Calculated properties

When the Ge/Si1−xGex (x = 0.03125) heterojunction, coherently strained to (001)-oriented Si is calculated with HSE06+SOC, the conduction band discontinuity ΔE_c (positive if higher in Si0.96875Ge0.03125) is -0.385 eV, the valence band discontinuity ΔE_v (positive if higher in Ge) is 1.03 eV, the calculated band gap E_g of Ge is 0.455 eV and the calculated band gap E_g of Si0.96875Ge0.03125 is 1.10 eV.

When triclinic LaYScAlO6 [P-1] is calculated with DFT (r2SCAN), the ΔE_f is -3.7 eV atom⁻¹.

We ran DFT (r2SCAN) on Os on In2AsP(001) and found that its energy per unit interface area is 1.51 J/m^2.

When a film of MgO(100) on NiF2(100) is calculated with r²SCAN+rVV10, the ideal work of separation (W_sep) is 1.32 J/m^2, the minimum interfacial distance is 1.96 Å and the interface dipole potential is -0.979 eV.

We ran DFT (r2SCAN) on SrLa4AcGa5HfO18 [P1] (no spin) and found that its atomic volume is 12 Å³/atom.

We ran r²SCAN+rVV10 on a film of CdF2(110) on BaTe(100) and found that its ideal work of separation (W_sep) is 0.808 J/m^2, its minimum interfacial distance is 2.51 Å and its interface dipole potential is 0.184 eV.

When SrO(100) with a V2AlC(0001) overlayer is calculated with r²SCAN+rVV10 with HSE06 band edges (remark: this method failed a lab check: a barrier's change between two metals on one substrate), the Φ_Bn is 0.924 eV and the Φ_Bp is 3.85 eV.

We ran DFT (r2SCAN) on CrB-type scandium monosilicide [Cmcm] and found that its calculated VBM–CBM gap is 0.0 eV. In experiments on ScSi (Cmcm), the band gap is 0 eV (metallic, no gap).

When NaF(100) on a MgSe2(100) substrate is calculated with r²SCAN+rVV10 with HSE06 band edges, the valence band discontinuity ΔE_v (positive if higher in NaF) is -2.65 eV and the conduction band discontinuity ΔE_c (positive if higher in NaF) is 3.52 eV.

When a film of GeSe(100) on hexagonal Si3N4(10-10) is calculated with r²SCAN+rVV10, the ideal work of separation (W_sep) is 1.41 J/m^2, the minimum interfacial distance is 1.94 Å and the interface dipole potential is -1.23 eV.

We ran r²SCAN+rVV10 on a film of Al(111) on BaCO3(100) (remark: this method failed a lab check: work of separation) and found that its ideal work of separation (W_sep) is 0.550 J/m^2.

When Si2N2O(010) with a Ta3B2(110) overlayer is calculated with r²SCAN+rVV10 with HSE06 band edges (remark: this method failed a lab check: a barrier's change between two metals on one substrate), the Φ_Bn is 3.40 eV and the Φ_Bp is 3.25 eV.

When a film of KCl(100) on KI(100) is calculated with r²SCAN+rVV10, the ideal work of separation (W_sep) is 0.163 J/m^2, the minimum interfacial distance is 3.40 Å and the interface dipole potential is -0.498 eV.

We ran r²SCAN+rVV10 on a Zr(0001) coating on orthorhombic perovskite-structured LaScO3(100) (remark: this method failed a lab check: a work of adhesion's change between two substrates) and found that its separation work is 2.09 J/m^2, its metal–substrate work of adhesion W_a (not exceeding 2σ_metal) is 2.09 J/m^2 and its wetting angle is 85.8 deg.

When 1L-WSi2N4 on a W(111) electrode is calculated with r²SCAN+rVV10 with HSE06 band edges (remark: this method failed a lab check: a barrier's change between two contacts, against spectra), the Φ_Bn is 0.444 eV and the Φ_Bp is 2.25 eV.

When P6/mmm LaCu2(10-10) on Imma Zn2SnO4(010) [spinel (110)] is calculated with r²SCAN+rVV10 (remark: this method failed a lab check: work of separation), the ideal work of separation (W_sep) is 3.58 J/m^2.

We ran HSE06 with r²SCAN's spin-orbit shift on a MoO3/WSeS heterobilayer (remark: unreliable, as it has next to no gap) and found that its calculated band gap E_g of WSeS is 1.90 eV and its calculated band gap E_g of MoO3 is 3.04 eV.

When the In0.25Ga0.75As0.3125P0.6875/InxAl1−xP (x = 0.25) heterojunction, coherently strained to (001)-oriented GaAs is calculated with HSE06+SOC, the conduction band discontinuity ΔE_c (positive if higher in In0.25Al0.75P) is -0.203 eV, the valence band discontinuity ΔE_v (positive if higher in In0.25Ga0.75As0.3125P0.6875) is 0.544 eV, the calculated band gap E_g of In0.25Ga0.75As0.3125P0.6875 is 1.71 eV and the calculated band gap E_g of In0.25Al0.75P is 2.05 eV.

We ran DFT (r2SCAN) on tetragonal Er2MgIr3 [P4/mmm] and found that its mass density is 14.65 g/cc, its energy relative to the most stable decomposition products is 60 meV per atom and its electronic density of states at the Fermi level N(E_F) is 0.31 per eV per atom.

We ran r²SCAN+rVV10 on a film of Cu(100) on CdO(100) and found that its minimum interfacial distance is 2.22 Å and its interface dipole potential is 0.509 eV.

When a film of NaCl(100) on TmNiSb(100) is calculated with r²SCAN+rVV10, the ideal work of separation (W_sep) is 0.452 J/m^2, the minimum interfacial distance is 2.37 Å and the interface dipole potential is -1.44 eV.

When the PbTiO3/SrSnO3 heterojunction, coherently strained to (001)-oriented PrScO3 is calculated with a dielectric-dependent hybrid+SOC, the valence band discontinuity ΔE_v (positive if higher in PbTiO3) is 1.78 eV, the calculated band gap E_g of PbTiO3 is 2.30 eV and the calculated band gap E_g of SrSnO3 is 4.33 eV.

We ran r²SCAN+rVV10 on a film of NaF(100) on SiO2(001) [P43212] and found that its minimum interfacial distance is 1.61 Å.

We ran r²SCAN with HSE06 band edges on the SiGe(100)–Lu interface and found that its Φ_Bn is 0.221 eV and its Φ_Bp is 0.813 eV.